First-principles data

When unstrained ZnAl2O4 (Fd-3m) is measured, the density is 4.58 g/cm³ (293 K).
Q: What does r2SCAN give for gahnite (zinc aluminate) ((001) biaxial strain, ε = -1.5%)?
A: The density is 4.681 g/cm³, the mean distance to the nearest neighbour is 1.901 Å, the shortest distance from Al to its first shell of neighbours is 1.895 Å, the longest distance from Al to its first shell of neighbours is 1.922 Å and the strain normal to the (001) plane is 1.629 %.

Task: estimate the r2SCAN result for AuAlSeTe (space group I212121).
Answer: density 6.546 g/cm³, mean distance to the nearest neighbour 2.527 Å, lattice constant a 6.093 Å, lattice constant b 6.218 Å, lattice constant c 11.53 Å and mean distance from the Au site to its 4 nearest neighbours 2.713 Å